| Compound | Space group | Method | net magnetic moment μ [Bohr magnetons per atom] |
|---|---|---|---|
| monoclinic TiP2S7 | C2, No. 5 | r²SCAN+rVV10 | 0.00 |